1. free-standing (100) slab of polar orthorhombic (Pca21) Hf0.5Zr0.5O2 with 6 cation layers, polar axis c, Hf and Zr in alternate planes, 1 × (3 O replaced by 2 N) on each face per 26 Å² cell: r2SCAN+rVV10 (remark: not checked against measurements) E_vac(P+ face) − E_vac(P− face) -0.14 eV
2. (0001)-cut slab of B4 (wurtzite, P63mc) GaN with 6 cationic layers and vacuum on both sides, 2×2 periodicity, ion pairs adsorbed at 4 per 35 Å², NH2⁻ on the positive side and H⁺ on the negative side: r2SCAN+rVV10 (remark: not checked against measurements; unsure, as the film's gap is nearly or fully closed in r2SCAN+rVV10; sensitive to the arrangement of H) E_vac(P+ face) − E_vac(P− face) 3.55 eV
3. free-standing (001) slab of polar orthorhombic (Pca21) HfO2 with 6 cation layers, polar axis: c, cell: 1x2 (52 Å²), positive face: F⁻ added, negative face: F replaces O, 1 of each per cell: HSE06 on r2SCAN+rVV10 geometries (remark: not checked against measurements) E_vac(P+ face) − E_vac(P− face) 0.51 eV